Task: estimate the HSE06, on the structure from r2SCAN+U, of the electrons alone, at long wavelengths result for BiMnVO5 (P-1, triclinic).
Answer: birefringence 0.166 and refractive index 2.126

Q: What does r2SCAN, of the electrons alone, at long wavelengths give for BiCuTe2 (P3m1, trigonal)?
A: The birefringence is 0.980 and the refractive index is 5.168.

Task: estimate the HSE06, on the structure from r2SCAN+U, of the electrons alone, at long wavelengths result for CoMn2O4 (I41/amd).
Answer: birefringence 0.305 and refractive index 2.238

Q: What does r2SCAN0, of the electrons alone, at long wavelengths give for Sr2HfO4 (P42/ncm)?
A: The birefringence is 0.001 and the refractive index is 1.856.

Task: estimate the r2SCAN, of the electrons alone, at long wavelengths result for CdIn3AsTe4 (P1, triclinic).
Answer: birefringence 0.033 and refractive index 3.015

Q: What does r2SCANh, of the electrons alone, at long wavelengths give for chalcopyrite LiGaTe2 (I-42d, tetragonal)?
A: The birefringence is 0.099 and the refractive index is 2.515.

Q: What does r2SCAN, of the electrons alone, at long wavelengths give for BaIn2Te4 (Cccm, orthorhombic)?
A: The birefringence is 0.427 and the refractive index is 2.732.

Q: What does r2SCANh, of the electrons alone, at long wavelengths give for brookite TiO2?
A: The birefringence is 0.101 and the refractive index is 2.424.
As measured, TiO2 (Pbca) has a size of the birefringence of 0.117 (brookite, single crystal, at 589 nm) and a refractive index of 2.7 (brookite).

Q: What does r2SCANh, of the electrons alone, at long wavelengths give for double perovskite Ca2InTaO6?
A: The birefringence is 0.020 and the refractive index is 1.993.

Task: estimate the r2SCAN, of the electrons alone, at long wavelengths result for K2ZnSi2O6 (C222_1, orthorhombic).
Answer: birefringence 0.017 and refractive index 1.599

Q: What does r2SCANh, of the electrons alone, at long wavelengths give for ZnAlSbTe (Pmn2_1, orthorhombic)?
A: The birefringence is 0.014 and the refractive index is 2.924.

Q: What does r2SCANh, of the electrons alone, at long wavelengths give for K3NbO(AsO4)2 (Pnma, orthorhombic)?
A: The birefringence is 0.056 and the refractive index is 1.678.